DFT results

Formula & Case & Theory & Remark & lg(D / cm² s⁻¹) at 100 °C for q = +1 & lg(D / cm² s⁻¹) at 200 °C for q = +1 \\
\hline
interstitial hydrogen in amorphous indium gallium zinc oxide (In:Ga:Zn = 2:3:1) & 174-atom supercell, sample 5 & r²SCAN + transition-state theory & a learned potential made the glass; the activation energy is too high, to judge by measurements & -21.7 & -17.4 \\